First-principles data

adsorbed Mo cluster of size n = 5 on Ag(111) by r2SCAN+rVV10 (remark: this method missed its lab check; reactions weren't searched for, so a lower one may exist) => ΔE (surface-bond-breaking vs lowest-energy intact configuration) -1.30 eV